DFT results

DFT-LDA predicts that AlB3N4 (Imm2) (remark: doubtful: it includes the strain energy of another functional's geometry) has an enthalpy of formation of -1.28 eV atom⁻¹. DFT (PBEsol) predicts that copper zinc oxide (CuZnO2) (P4/nmm) has an enthalpy of formation of -0.77 eV atom⁻¹.